DFT results

According to HSE06+D3, C₃H₁₂AlN in No. 160 ((112̄0) plane strained biaxially by +3.6%, remaining dimensions unchanged) has a mean distance to the nearest neighbour of 1.234 Å, a shortest distance from C to its first shell of neighbours of 1.090 Å and a longest distance from C to its first shell of neighbours of 1.094 Å.
At the r2SCAN+rVV10 level, PtSe₂Te₄Ti₂ in No. 187 (lattice parameters set to PtMo₂Se₂Te₄ values) shows a mean distance to the nearest neighbour of 2.677 Å and a mean distance from the Ti site to its 6 nearest neighbours of 2.746 Å.
At the r²SCAN level, AgAlMo₃Ru₃ in No. 25 (applied [010]–[001] shear of +1.5%) shows a mean distance to the nearest neighbour of 2.457 Å, a shortest distance from Al to its first shell of neighbours of 2.612 Å and a longest distance from Al to its first shell of neighbours of 2.840 Å.
At the r²SCAN level, AsAuNa₂S₄ in No. 31 (lattice parameters set to AgNa₂AsS₄ values) shows a mean distance to the nearest neighbour of 2.368 Å and a mean distance from the Au site to its 4 nearest neighbours of 2.850 Å.
At the HSE06+D3 level, AsS₂Sb₂ in No. 12 ((100) plane strained biaxially by +4.5%, remaining dimensions unchanged) shows a mean distance to the nearest neighbour of 2.443 Å, a shortest distance from As to its first shell of neighbours of 2.430 Å and a longest distance from As to its first shell of neighbours of 2.724 Å.
According to r²SCAN, Cs₂F₅NaNbO in No. 107 ([110] axis strained by +1%, remaining dimensions unchanged) has a mean distance to the nearest neighbour of 2.263 Å, a shortest distance from O to its first shell of neighbours of 1.777 Å and a longest distance from O to its first shell of neighbours of 1.777 Å.
At the HSE06 level, Mg₆Pb₂SSe₄Te₃ in No. 42 ((001) plane strained biaxially by -3%, remaining dimensions unchanged) shows a mean distance to the nearest neighbour of 2.595 Å, a shortest distance from Te to its first shell of neighbours of 2.708 Å and a longest distance from Te to its first shell of neighbours of 3.022 Å.
According to HSE06, digallium pentatelluride in No. 87 (applied [001]–[100] shear of +1.12%) has a mean distance to the nearest neighbour of 2.699 Å, a shortest distance from Ga to its first shell of neighbours of 2.647 Å and a longest distance from Ga to its first shell of neighbours of 2.649 Å.
At the r²SCAN level, AgCrRh2 in P4/mmm shows a mean distance to the nearest neighbour of 2.579 Å and a mean distance from the Ag site to its 14 nearest neighbours of 2.973 Å.
At the HSE06+D3 level, C6H6N2O4Se in Cc (on the lattice of C6H6N2O4S) shows a mean distance to the nearest neighbour of 1.210 Å and a mean distance from the Se site to its 4 nearest neighbours of 1.726 Å.
At the r²SCAN level, Ni₂RhW in No. 123 (lattice parameters set to TaRhNi₂ values) shows a mean distance to the nearest neighbour of 2.612 Å and a mean distance from the W site to its 12 nearest neighbours of 2.631 Å.
According to rVV10, Se₃TeV₂ in No. 160 (lattice parameters set to Mo₂Se₃Te values) has a mean distance to the nearest neighbour of 2.558 Å and a mean distance from the V site to its 6 nearest neighbours of 2.578 Å.
According to r²SCAN, Al₅CuFeLa in No. 44 (applied [001]–[010] shear of +2.25%) has a mean distance to the nearest neighbour of 2.482 Å, a shortest distance from La to its first shell of neighbours of 3.223 Å and a longest distance from La to its first shell of neighbours of 3.630 Å.
At the r²SCAN level, Ba₂CuO₃ in No. 71 ((001) plane strained biaxially by +3.6%, remaining dimensions unchanged) shows a mean distance to the nearest neighbour of 2.224 Å, a shortest distance from O to its first shell of neighbours of 1.919 Å and a longest distance from O to its first shell of neighbours of 2.132 Å.
At the r²SCAN level, Y2Si2O7 in P21/m (+1% biaxial strain in the (010) plane, other dimensions held) shows a mean distance to the nearest neighbour of 1.731 Å, a shortest distance from O to its first shell of neighbours of 1.611 Å and a longest distance from O to its first shell of neighbours of 1.684 Å.
According to r²SCAN, AlNi₁₂Si₃ in No. 123 ([001] axis strained by +4.5%, remaining dimensions unchanged) has a mean distance to the nearest neighbour of 2.460 Å, a shortest distance from Al to its first shell of neighbours of 2.460 Å and a longest distance from Al to its first shell of neighbours of 2.571 Å.